InGaZnO4 (R3m) with I on 1.56% of the O sites (7.7×10²⁰ cm⁻³), crystal with Ga and Zn in separate layers, periodic array of neutral dopants, site beside 1 Ga and 3 Zn, at the undoped r2SCAN lattice, no spin-orbit coupling by LAK on r2SCAN geometries (remark: not checked against measurements) -> calculated undoped band-gap energy Eg0 1.978 eV
bromine-doped R3m InGaZnO4 with a dopant concentration of 3.1×10²¹ cm⁻³ (6.25% of the oxygen sites), Ga and Zn separated into different layers, periodic neutral dopants, 1Ga+3Zn neighbor site, undoped r2SCAN lattice parameters, site sym. 3m, w/o SOC by LAK on r2SCAN geometries (remark: not checked against measurements) -> calculated undoped band-gap energy Eg0 1.981 eV